Calculated properties

| crystal | symmetry | case | method | remark | result |
|---|---|---|---|---|---|
| a-InGaZnO₄ cooled at a rate of 270 × 10¹² K/s | - | In atom (bonded to 5 O at 2.05 to 2.41 Å), sample 8, generated by quenching, no defect introduced | r2SCAN | such values missed their lab check, which had only other elements; a learned potential made the glass | ¹¹⁵In C_Q -230 MHz; η_Q 0.89 |
| clean (110) surface of rutile-phase TiO₂ following HF adsorption to a coverage of 5.2 molecules/nm² | - | reaction HF(g) → HF(surface, split or whole), periodic surface cell, 1.15 nm² in area | r²SCAN+rVV10 | not checked against measurements; a rebuilt layer, which a real surface needn't reach; sensitive to the slab's thickness | integral reaction energy at this coverage, averaged from zero coverage -1.54 eV; mean reaction energy between 3.5 nm⁻² and this coverage -1.36 eV |
| TiN(001)/P4mm-BaTiO₃(001)/TiN(001) capacitor under short-circuit boundary conditions | - | 17 cation planes thick, ending in TiO2, rock-salt TiN strained to fit the film, abrupt single-domain model | RPBE on r²SCAN+rVV10 geometries | the same calculation in r2SCAN+rVV10 missed its lab check; the electrode is strained by up to 6.1%; carriers spilled into the film in r2SCAN+rVV10, so barriers and fields reflect a pinned band edge, not the interface; includes any change in the interface's bonding | change in electron Schottky barrier height on polarization reversal (P away from minus toward the electrode) 0.18 eV |
| the gas-phase ligand exchange ScCl3 + Al(CH3)3 → Sc(CH3)Cl2 + Al(CH3)2Cl | - | - | collision-limit rate theory on ωB97M-V//ωB97X-D3(BJ) | not checked against measurements; no saddle was found, and the real rate may be far lower; the pair may be trapped as a complex | log₁₀ of an upper limit to the reaction efficiency per collision at 100 °C in the high-pressure limit -4.4; log₁₀ of an upper limit to the reaction efficiency per collision at 200 °C in the high-pressure limit -3.2; log₁₀ of an upper limit to the reaction efficiency per collision at 300 °C in the high-pressure limit -2.4; log₁₀ of an upper limit to the reaction efficiency per collision at 400 °C in the high-pressure limit -1.8 |
| polar orthorhombic (Pca21) Hf0.5Zr0.5O2 with Ga on 6.25% of the cation sites and Ta on 6.25% of the cation sites | - | stress-free, one quasi-random Hf14Zr14Ga2Ta2O64 cell, lowest unconstrained path found for polarization reversal in 32 formula units | HSE06 on r²SCAN+rVV10 geometries | not checked against measurements | barrier height for polarization switching 23.5 meV per formula unit |
| rutile tin dioxide | - | migration of the carbon interstitial, path: the lowest for long-range travel along one line, charge +4 | HSE06 | a rival form or path lies close; not checked against measurements | ΔP_min, lowest principal value of the transition-state elastic dipole tensor less the orientational average of the ground-state one (P > 0 for expansion) -12.4 eV; ΔP_2 (ΔP_1 ≤ ΔP_2 ≤ ΔP_3), principal values of the saddle-point elastic dipole minus the orientation-averaged ground-state dipole, positive = expansive 3.4 eV; ΔP_max, largest principal elastic dipole of the transition state after subtracting the orientation-averaged ground-state dipole (positive for dilatation of the crystal) 11.6 eV |
| the reaction COH* → OH* + C* on Mo/Si-terminated tetragonal MoSi2(110) | - | - | harmonic transition-state theory on r²SCAN+rVV10//rev-vdW-DF2 | the same calculation in rev-vdW-DF2 missed its lab check on barriers | base-10 logarithm of the forward reaction rate constant in s⁻¹ at 200 °C 3.7; base-10 logarithm of the forward reaction rate constant in s⁻¹ at 300 °C 5.2; base-10 logarithm of the forward reaction rate constant in s⁻¹ at 400 °C 6.3; base-10 logarithm of the per-site reverse rate constant in s⁻¹ at 300 °C and unit coverages -2.3 |
| 3R-molybdenum disulfide | No. 160 | chromium interstitial | HSE06 | a lower state may be missing; a less sure level; this method missed its lab check on levels | E_ZPL (electron capture, initial charge +2) 1.00 eV; Franck–Condon relaxation energy on electron trapping by the +2 charge state 0.05 eV; vertical emission energy for radiative electron capture by the +2 state 0.95 eV; emission bandwidth at room temperature for electron capture by a center of charge +2 0.12 eV |
| diamond cubic Si | Fd-3m | N on Si's site next to Sn on Si's site, in its lowest form at each charge | HSE06 | - | lowest eigenvalue of the elastic dipole tensor in charge state 0 (positive for lattice expansion) -11.3 eV; middle principal value of the elastic dipole tensor P_ij at q = 0 (positive = expands the crystal) -11.3 eV; largest principal value of the elastic dipole tensor in charge state 0 (positive for lattice expansion) 0.4 eV |
| InGaZnO₄ (R3m) containing 3.1×10²¹ cm⁻³ of Nb_In defects (25% of In sites) | - | crystal with Ga and Zn in separate layers, periodic array of neutral dopants, at the undoped r2SCAN lattice, site symmetry 3m, no spin-orbit coupling | HSE06 on r²SCAN geometries | not checked against measurements; another form is close in energy, and other methods may prefer it; its carriers are neither clearly free nor bound | mean energy of the second-lowest majority-spin Nb d level in the conduction band (above the valence band edge) 4.62 eV; bottom of the second-lowest majority-spin Nb d level in the conduction band (above the valence band edge) 4.34 eV; top of the second-lowest majority-spin Nb d level in the conduction band (above the valence band edge) 4.80 eV; filling of the second-lowest majority-spin Nb d level in the conduction band 34 %; share on Nb of the second-lowest majority-spin Nb d level in the conduction band 74 % |
| otherwise H-covered Si(001)-2×1, with its top three layers of Ge | - | reaction Cl* + H* → HCl(g) (recombinative desorption; both atoms leave one Ge atom) with both atoms from the first of two neighbouring top atoms that aren't dimerised (GeH-Cl and GeH-H), 2.36 nm² cell | HSE06-D3(BJ)//r²SCAN+rVV10 | not checked against measurements | energy change of reaction, final state = separated products 1.42 eV; reaction energy with products still adsorbed 1.18 eV; E_des of the gaseous product 0.24 eV |
| amorphous SiOCN with 11 at.% H (Si₄₀O₄₀N₁₈C₁₀H₁₄ model) | - | reaction Si-O + HF → Si-F + H-O of one molecule with one Si-O bond, after reaction at a typical Si–O bond with length 1.62 Å and Si–O–Si angle 120°, attacked Si initially having 3 O and 1 N neighbors, leaving O having 2 Si | r²SCAN+rVV10 | the glass is a bond-switching model; the attacked bond doesn't fully break | distance of the departing oxygen atom from the attacked silicon atom 1.80 Å; distance between the attacked Si and the F of the molecule 1.66 Å; distance between the F of the molecule and the transferred H 3.24 Å; distance of the transferred hydrogen atom from the leaving oxygen atom 0.99 Å |